Simulation summary

triclinic Y2Te5O13 (space group P-1, No. 2) by hybrid DFT (HSE06) -> calculated energy band gap 4.21 eV
tetragonal ordered Sn0.5Ge0.5O2 (space group I41md, No. 109) by hybrid DFT (HSE06) -> calculated smallest valence-to-conduction band separation at the same k-point 3.06 eV, calculated band gap including spin-orbit coupling 3.06 eV, calculated smallest same-k valence-to-conduction gap with SOC 3.06 eV